crystal; case; method; remark; result
α-cristobalite SiO₂(101) terminated by 4.9 non-geminal single silanol groups per nm²; "reaction O-AlEt2* + OH → O-AlEt(OH)* + Et (ligand's substitution by a radical; following O-H* + AlEt3 → O-AlEt2* + C2H6; the grafted Al is bonded to one O and one OH of the surface), 1.63 nm² surface cell"; ωB97M-V//r²SCAN+rVV10; not checked against measurements; "transition-state energy (relative to the separated reactants) -2.47 eV; reverse barrier (from the adsorbed products) 0.21 eV; overall barrier (largest rise from any state to a later one, desorption included) 0.33 eV"
fluorinated rutile SnO2(110), with 4.7 terminal F and 4.7 bridging F per nm²; etch step *SnF2 + HCl(g) → *SnF2-Cl + H (on 1 O) (HCl splitting its H-Cl bond), at a site with one Sn that starts bonded to O at 2.02, O at 2.02, O at 2.03, O at 2.03, F at 2.08 and F at 2.08 Å, 1.29 nm² cell; RPBE//r²SCAN+rVV10; "not checked against measurements; sensitive to the slab's thickness"; "transition-state energy (relative to the separated reactants) 1.82 eV; reverse barrier 0.02 eV"
SiOₓ (amorphous, x = 1.75, cell formula Si₄₀O₇₀); reaction Si-O + HCl → Si-Cl + H-O of one molecule with one Si-O bond, cleavage of one 1.65 Å bond selected for a low-lying TS, attacked Si coordinated to 3 O and 1 Si, departing O to 2 Si, bond angle 135° at that O; r²SCAN+rVV10; "barely checked against measurements; the glass is a bond-switching model; probably about 0.2 eV too low, to judge by coupled cluster on molecules"; "transition-state energy (relative to the free gas and the empty glass) 0.25 eV; activation barrier (from the molecule's lowest state beside the bond) 0.59 eV"
amorphous As2Se3; reaction As-Se + HF → As-F + H-Se of one molecule with one As-Se bond, at one 2.4 Å bond picked as typical, with the attacked As bonded to 3 Se, and the leaving Se to 2 As at an angle of 106° to the bond; r²SCAN+rVV10; "barely checked against measurements; a learned potential made the glass; probably about 0.2 eV too low, to judge by coupled cluster on molecules; the highest of 2 saddles; a higher saddle may lie on the way"; "transition-state energy (relative to the free gas and the empty glass) 0.94 eV; activation barrier (from the molecule's lowest state beside the bond) 1.28 eV"
hydrogenated amorphous carbon (a-C:H) with 36% H (modelled as C96H54); reaction C-C + HBr → C-Br + H-C of one molecule with one C-C bond, mean over 2 typical bonds; r²SCAN+rVV10; "barely checked against measurements; the glass is a bond-switching model; probably about 0.2 eV too low, to judge by coupled cluster on molecules; many such bonds gave no path; at some sites the product is barely a minimum"; "transition-state energy (relative to the free gas and the empty glass) 3.28 eV; activation barrier (from the molecule's lowest state beside the bond) 2.21 eV"
organosilicate glass (SiCOH) with 25% of its bridges as Si-CH₂-Si (Si₃₂C₁₆O₄₈H₃₂ model); reaction Si-O + H2S → Si-SH + H-O of one molecule with one Si-O bond, site selected as typical, Si–O distance 1.62 Å, first shell of 3 O and 1 C for the attacked Si and 2 Si for the leaving O, Si–O–Si = 133°; PBE0-D3(BJ) on r²SCAN+rVV10 geometries; "barely checked against measurements; the glass is a bond-switching model; probably about 0.2 eV too low, to judge by coupled cluster on molecules; the attacked bond doesn't fully break"; "transition-state energy (relative to the free gas and the empty glass) 2.19 eV; activation barrier (from the molecule's lowest state beside the bond) 2.81 eV"
hydrogenated amorphous silicon carbide (SiC:H) with 42% H (modelled as Si40C44H60); reaction Si-H + HBr → Si-Br + H2 of one molecule with one Si-H bond, at one 1.49 Å bond picked as typical, with the attacked Si bonded to 2 H and 2 C, and the leaving H to 1 Si; r²SCAN+rVV10; "barely checked against measurements; the glass is a bond-switching model; probably about 0.2 eV too low, to judge by coupled cluster on molecules"; "transition-state energy (relative to the free gas and the empty glass) 1.52 eV; activation barrier (from the molecule's lowest state beside the bond) 1.13 eV"
(0001) surface of β-Si₃N₄ terminated by OH (6.0 nm⁻²) and NH (6.0 nm⁻²); "etch step (*N)SiF3 + HF(g) + H2O(g) → *NH + H2O(g) + SiF4(g) (HF breaking the last Si-N back bond, with H2O as the proton's relay; once the site has reacted with 2 HF), 1.50 nm² surface cell"; HSE06-D3(BJ)//r²SCAN+rVV10; "r2SCAN+rVV10 missed its lab check on barriers; the reference surface relaxed to a lower form; the surface is metastable, as it has a lower form"; "transition-state energy (relative to the separated reactants) 0.35 eV; reverse barrier (from the adsorbed products) 1.87 eV"
β-ZrF4(-111); ligand transfer F* + In(CH3)3 → CH3* + InF(CH3)2, which hands CH3 to a top Zr atom (originally bonded to 6 F), 1.80 nm² cell; rev-vdW-DF2//r²SCAN+rVV10; "r2SCAN+rVV10 missed its lab check on barriers; a higher saddle may lie on the way; a lower path may exist; the barrier may be largely the molecule's release from another site; the saddle may be that of another motion"; "transition-state energy (relative to the separated reactants) -0.11 eV; reverse barrier (from the adsorbed products) 0.60 eV; overall barrier (largest rise from any state to a later one, desorption included) 1.83 eV"
InN(0001)-(2×2)-In_ad, clean surface; "reaction C3H8(g) → CH(CH3)2* + H* (dissociative adsorption; CH(CH3)2 goes to the In adatom and H to the In rest atom) at an adatom and the nearest rest atom (bare In and bare In), 1.30 nm² surface cell"; HSE06-D3(BJ)//r²SCAN+rVV10; "r2SCAN+rVV10 missed its lab check on barriers; the path was followed in a higher electronic state"; "transition-state energy (relative to the separated reactants) 1.35 eV; reverse barrier 1.51 eV"
CaMgSi₂O₆ in the amorphous state; reaction Si-O + HF → Si-F + H-O of one molecule with one Si-O bond, at one 1.6 Å bond chosen for a low-energy saddle point, where the Si under attack has 4 O neighbours and the leaving O has 1 Si and 2 Ca, its other bonds lying at 94° and 134° to this one; r²SCAN on r²SCAN+rVV10 geometries; "barely checked against measurements; a learned potential made the glass; other bonds change too; probably about 0.2 eV too low, to judge by coupled cluster on molecules; the search is unsure in glasses with a metal; the attacked bond doesn't fully break"; transition-state energy (relative to the free gas and the empty glass) -0.23 eV
GeSe in the amorphous state; reaction Ge-Ge + H2S → Ge-SH + H-Ge of one molecule with one Ge-Ge bond, 3 typical bonds, averaged; PBE0-D3(BJ) on r²SCAN+rVV10 geometries; "barely checked against measurements; a learned potential made the glass; probably about 0.2 eV too low, to judge by coupled cluster on molecules; many such bonds gave no path; at some sites the attacked bond doesn't fully break; at some sites it includes a lasting rearrangement of the glass"; transition-state energy (relative to the free gas and the empty glass) 1.60 eV
(2×1)-reconstructed Si(100) carrying one Cl on every dimer atom; "etch step (*Si)2SiCl2 + Br(g) → (*Si)SiBrCl2 + *Si• (Br• breaking the Si-Si back bond; once the site has reacted with 1 Cl2), 1.18 nm² surface cell"; HSE06-D3(BJ)//r²SCAN+rVV10; "this method missed its lab check on barriers; includes the strain of a crowded layer; semilocal DFT tends to lower or remove radicals' barriers; the path was followed in a higher electronic state; without the halogen atom's spin-orbit coupling"; transition-state energy (relative to the separated reactants) -0.07 eV
otherwise H-covered 3C-SiC(001)-2×1; reaction H(g) + NH2* → NH* + H2(g) (abstraction by a radical) at a surface Si atom, a neighbouring Si bears H, 1.52 nm² cell; rev-vdW-DF2//r²SCAN+rVV10; r2SCAN+rVV10 missed its lab check on barriers; "transition-state energy (relative to the separated reactants) 0.11 eV; reverse barrier (from the adsorbed products) 0.53 eV"
amorphous SiOCN (hydrogen content 11 at.%, cell composition Si₄₀O₄₀N₁₈C₁₀H₁₄); reaction Si-C + HBr → Si-Br + H-C of one molecule with one Si-C bond, 3 typical bonds, averaged; PBE0-D3(BJ) on r²SCAN+rVV10 geometries; "barely checked against measurements; the glass is a bond-switching model; probably about 0.2 eV too low, to judge by coupled cluster on molecules; many such bonds gave no path; at some sites a higher saddle may lie on the way"; "transition-state energy (relative to the free gas and the empty glass) 1.86 eV; activation barrier (from the molecule's lowest state beside the bond) 2.49 eV"
amorphous SiBCN with 8% H (modelled as Si28B24N54C8H10); reaction B-C + CH3OH → B-OCH3 + H-C of one molecule with one B-C bond, lowest found in a search over such bonds; r²SCAN on r²SCAN+rVV10 geometries; "barely checked against measurements; the glass is a bond-switching model; this glass's gap and easiest reactions may be those of defects; probably about 0.2 eV too low, to judge by coupled cluster on molecules; the molecule may have easier ways to react"; transition-state energy (relative to the free gas and the empty glass) 1.27 eV
La₂Si₂O₇ in the amorphous state; reaction La-O + H2 → La-H + H-O of one molecule with one La-O bond, 3 typical bonds, averaged; r²SCAN+rVV10; "barely checked against measurements; a learned potential made the glass; probably about 0.2 eV too low, to judge by coupled cluster on molecules; the search is unsure in glasses with a metal; many such bonds gave no path; at some sites the attacked bond doesn't fully break"; transition-state energy (relative to the free gas and the empty glass) 1.95 eV
Si₂₇C₁₈O₄₅H₅₄ model of porous organosilicate glass (SiCOH) with two methyls for every three silicon atoms; reaction Si-O + CH3OH → Si-OCH3 + H-O of one molecule with one Si-O bond, scissile bond of 1.64 Å chosen to give a low-energy transition structure, attacked Si center bearing 3 O and 1 C, departing O 2-fold coordinated by Si with a bond angle of 128°; r²SCAN on r²SCAN+rVV10 geometries; "barely checked against measurements; the glass is a bond-switching model; probably about 0.2 eV too low, to judge by coupled cluster on molecules"; "transition-state energy (relative to the free gas and the empty glass) 1.10 eV; activation barrier (from the molecule's lowest state beside the bond) 1.35 eV"
GeSe₂ in the amorphous state; reaction Se-Se + HBr → Se-Br + H-Se of one molecule with one Se-Se bond, lowest among the bonds of this kind examined; rev-vdW-DF2 on r²SCAN+rVV10 geometries; "barely checked against measurements; a learned potential made the glass; probably about 0.2 eV too low, to judge by coupled cluster on molecules"; transition-state energy (relative to the free gas and the empty glass) 0.55 eV